Computed values

zinc copper germanide (Zn2Cu3Ge) (R-3m)
functional: GGA-PBEsol
near-Fermi-level density of states (DOS, window half-width ≈ 0.2 eV): 0.271 states/eV per atom
direction-averaged ωp: 6.369 eV
basal-plane Drude plasma energy ħω_p: 6.296 eV
ωp ∥ c: 6.511 eV
⟨ρλ⟩ (orientational average): 11.38 10⁻¹⁶ Ω m²
ρλ figure of merit for basal-plane transport: 11.75 10⁻¹⁶ Ω m²

Nb-Sn compound Nb8Sn (Fmmm)
functional: r²SCAN
lowest q = 0 optical phonon frequency ν_opt (minus sign if imaginary): 80.17 cm^-1